1. half-Heusler MnPtSn (F-43m): GGA-PBE lowest ω$_{opt}$(Γ) (< 0 if imaginary) 153.9 cm-1